* 4H-SiC (P63mc), Sn on C's site, 4H polytype, hexagonal (h) C site, charge +1, 1 unpaired electron, no free-carrier scattering, averaged over directions: PBEsol (partly with r2SCAN force constants) + T-matrix and Boltzmann transport (remark: the same calculation in r2SCAN missed its lab check on dopants that give free carriers; the defect's scattering is probably a little low; leaves out scattering by the defect's spin or reorientation; rough, as it's largely extrapolated to long waves; rough, as its electronic state depends on the k-points; sensitive to a small gap between the defect's levels) lattice thermal conductivity at room temperature for a defect concentration of 1 × 10²¹ cm⁻³ 36.3 W/m·K